Calculated properties

| Formula | Space group | System | Functional | Result |
|---|---|---|---|---|
| Mn8Cr | I4/mmm | - | PBEsol | lowest zone-centre optic mode frequency (negative when imaginary) -136.0 cm⁻¹ |
| Ta2IrGe2 | P4/mbm | - | BEEF-vdW | electronic DOS in a window of about ±0.2 eV centered on the Fermi energy 0.819 states/eV per atom |
| Ni3Ag2In | C2 | at 5 GPa | LDA | electronic DOS in a window of about ±0.2 eV centered on the Fermi energy 0.765 states/eV per atom |
| W3Ti2Si2C7 | R3m | +2% uniaxial strain along [0001] | PBEsol | mean atomic volume 12 Å3/atom |
| NbWCN | P3m1 | under 3 GPa pressure | PBEsol | electronic DOS in a window of about ±0.2 eV centered on the Fermi energy 0.451 states/eV per atom |
| U3Si2B2 | I4/mmm | - | MACE-MPA-0 (machine-learned potential) | Voigt–Reuss–Hill shear modulus 44.25 GPa; modulus of elasticity (Hill average) 113.1 GPa; elastic tensor component C11 185.7 GPa; elastic tensor component C12 139.9 GPa; elastic tensor component C13 45.17 GPa; elastic tensor component C33 75.16 GPa |
| NbZn2Ge | P4/mmm | - | PET-MAD-S 1.6 (machine-learned potential) | Voigt–Reuss–Hill shear modulus 56.49 GPa; modulus of elasticity (Hill average) 146.8 GPa; elastic tensor component C11 191.3 GPa; elastic tensor component C12 110.5 GPa; elastic tensor component C13 91.11 GPa; elastic tensor component C33 147.4 GPa |
| NbMo3Se2Te6 | P3m1 | - | vdW-DF2 | electronic DOS in a window of about ±0.4 eV centered on the Fermi energy 0.394 states/eV per atom |